Calculated properties

Re substituting for Mo at the Σ5 (310)[001] symmetric tilt grain boundary in bcc Mo, one Re atom per 0.31 nm² of boundary, pulled along its normal at 0 K with the lateral lattice held, 52-site bicrystal 5.2 Å across at its narrowest with boundaries 13 Å apart, strain counted from the clean bicrystal's length, tension positive by RPBE (remark: not fully relaxed) -> normal stress (at 18% strain) 16.1 GPa
a perfect crystal of fcc Ir, pulled normal to (331) at 0 K with the lateral lattice held and no shear, in its smallest cell, which allows no slip, tension positive by DFT-r2SCAN -> normal stress (at 0% strain) 0.0 GPa, normal stress (at 3% strain) 18.8 GPa, normal stress (at 6% strain) 31.9 GPa, normal stress (at 9% strain) 40.4 GPa, normal stress (at 12% strain) 45.0 GPa, normal stress (at 15% strain) 47.1 GPa
Al substituting for Cu at the Σ5 (210)[001] symmetric tilt grain boundary in fcc Cu, one Al atom per 0.14 nm² of boundary, pulled along its normal at 0 K with the lateral lattice held, 30-site bicrystal 3.6 Å across at its narrowest with boundaries 12 Å apart, strain counted from the clean bicrystal's length, tension positive by RPBE -> normal stress (at 18% strain) 14.4 GPa, normal stress (at 21% strain) 14.7 GPa, normal stress (at 22.5% strain) 14.8 GPa, normal stress (at 23.25% strain) 14.9 GPa
interstitial O at the (11-21)[1-100] symmetric tilt grain boundary in hcp Ti, areal density of 1 O per 0.25 nm² of interface, extension normal to the interface at 0 K, in-plane cell vectors frozen, 36-site bicrystal, minimum width 5.1 Å, interfaces 13 Å apart, strain relative to the O-free bicrystal length, tensile stress positive by DFT-PBEsol (remark: a lower structure of the boundary may exist; the cell's two boundaries interact; the boundary hardly binds this guest, so it's unlikely to reach this coverage) -> normal stress (at 0% strain) -1.4 GPa, normal stress (at 3% strain) 3.9 GPa, normal stress (at 6% strain) 8.1 GPa, normal stress (at 9% strain) 11.0 GPa, normal stress (at 12% strain) 13.6 GPa, normal stress (at 15% strain) 15.6 GPa